Computed values

A (110) slab of Ta-V-Mo compound Ta₂VMo₃ (P4/mmm) (8.9 Å thick film) was studied in r2SCAN+SOC, where its density of states within about 0.2 eV of the Fermi level equals 0.846 states/eV per atom.
Within PBEsol, D024 TiNi₃ (0001) (10.3 Å thick film) is found to have a density of states within about 0.2 eV of the Fermi level of 0.930 states/eV per atom.
A (0001) slab of Ta-Rh compound TaRh₃ (ca. 11 Å thick) was studied in r2SCAN, where its density of states within about 0.2 eV of the Fermi level equals 0.925 states/eV per atom.
Within vdW-DF-C09, the (101) surface of W3RuIr2 (P4/mmm) (5.4 Å film) is found to have a density of states within about 0.2 eV of the Fermi level of 0.812 states/eV per atom.
A (100) slab of yttrium gold selenide Y₅AuSe₄ (I4/m) (13.6 Å thick film) was studied in HSE06, where its density of states within about 0.2 eV of the Fermi level equals 0.424 states/eV per atom.
Within r2SCAN+SOC, a (100) slab of Mg-Ti-Pt compound MgTi₂Pt₂ (P4/mbm) (7.5 Å thick film) is found to have a density of states within about 0.2 eV of the Fermi level of 1.000 states/eV per atom.
BaPd2Au (R-3m) was studied in LDA, where its density of states within about 0.2 eV of the Fermi level equals 0.359 states/eV per atom and its mean Fermi velocity equals 7.736 10⁵ m/s.
A (110) slab of zirconium aluminum nitride Zr₃AlN (ca. 10 Å thick) was studied in r2SCAN, where its density of states within about 0.2 eV of the Fermi level equals 0.796 states/eV per atom.
the V-Ni-Ga compound VNiGa (P6̄m2) was studied in PBEsol, where its density of states within about 0.2 eV of the Fermi level equals 1.065 states/eV per atom, its mean Fermi velocity equals 1.889 10⁵ m/s, its shear modulus (Hill average) equals 75.64 GPa, its Young's modulus (Hill average) equals 199.6 GPa, its elastic constant C11 equals 323.4 GPa and its elastic constant C12 equals 162.5 GPa.
A (112̄0) slab of Gd-Ga compound GdGa₂ (P6/mmm) (6.3 Å thick film) was studied in PBEsol, where its density of states within about 0.2 eV of the Fermi level equals 0.942 states/eV per atom, its spin polarisation near the Fermi level equals -4.24 % and its largest spin moment on one atom equals 7.082 μB.
Within PBEsol, a (001) slab of terbium scandium germanide TbScGe (approx. thickness 8 Å, Er instead of the outermost Tb) (remark: doubtful) is found to have a density of states within about 0.2 eV of the Fermi level of 3.057 states/eV per atom.
Within MS1, the platinum gallium silicide Pt₂GaSi (P2₁/m) is found to have a density of states within about 0.2 eV of the Fermi level of 0.221 states/eV per atom.
A (001) slab of lead telluride Pb₈Te (I4/mmm) (7.5 Å thick film) was studied in HSEsol (remark: doubtful), where its density of states within about 0.2 eV of the Fermi level equals 0.624 states/eV per atom.
Within vdW-DF3-opt1, Hf₂NbCN₂ (110) (I4mm) (11.2 Å thick film) is found to have a density of states within about 0.2 eV of the Fermi level of 0.325 states/eV per atom.
A (100) slab of Ca-Pt-Au-Al compound CaPtAuAl₂ (P4/nmm) (8.6 Å thick film) was studied in MVS (remark: doubtful), where its density of states within about 0.2 eV of the Fermi level equals 0.528 states/eV per atom.
Within r2SCAN+SOC, TiNb₂CN₂ (I4/mmm) is found to have a density of states within about 0.2 eV of the Fermi level of 0.333 states/eV per atom.
A (10-11) film of Al (about 11 Å thick, with In for the outermost Al) was studied in r2SCAN, where its density of states within about 0.2 eV of the Fermi level equals 0.460 states/eV per atom.
Within r2SCAN+SOC, the (100) surface of SnTe3 (P4/nmm) (4.4 Å film) (remark: doubtful) is found to have a density of states within about 0.2 eV of the Fermi level of 0.263 states/eV per atom.
Within HISS+SOC, a (110) slab of Mg-La-Ni-Al compound MgLaNiAl (Cmc2₁) (4.0 Å thick film) is found to have a density of states within about 0.2 eV of the Fermi level of 0.642 states/eV per atom.
A (0001) slab of Fe-Ga compound Fe₆Ga (R3̄m) (5.7 Å thick film) was studied in r2SCAN, where its density of states within about 0.2 eV of the Fermi level equals 0.754 states/eV per atom, its spin polarisation near the Fermi level equals -61.03 % and its largest spin moment on one atom equals 3.216 μB.
The (110) surface of CaLa5 (P4/mmm) (7.7 Å film) was studied in HSE06 (remark: doubtful), where its density of states within about 0.2 eV of the Fermi level equals 1.194 states/eV per atom.
Within r2SCAN, a (112̄0) slab of platinum nickel fluoride PtNiF₂ (R3̄m) (4.2 Å thick film) (remark: doubtful) is found to have a density of states within about 0.2 eV of the Fermi level of 0.374 states/eV per atom and a spin polarisation near the Fermi level of -61.52 %.
The (10-10) surface of YZrP2 (R-3m) (5.5 Å film) was studied in r2SCAN, where its density of states within about 0.2 eV of the Fermi level equals 0.754 states/eV per atom.
The (100) surface of NbSn2 (I4/mcm) (10.3 Å film) was studied in r2SCAN+rVV10, where its density of states within about 0.2 eV of the Fermi level equals 0.872 states/eV per atom.